Q: What does r²SCAN+rVV10 give for the (102) surface of BaBe2As2 (space group I4/mmm)?
A: The surface formation energy is 0.69 J m⁻².

Task: estimate the DFT-r2SCAN result for the (01-11) surface of Ni11GaGe6O24 (space group P-3m1).
Answer: surface formation energy 1.25 J m⁻²